First-principles data

Calculations on TiZrBa$_2$O$_6$ [Fm$\bar{3}$m] with r²SCAN yield an E$_{ST}$ (hole) of 0.273 eV and a separation between the STH level and the top of the valence band of 1.13 eV.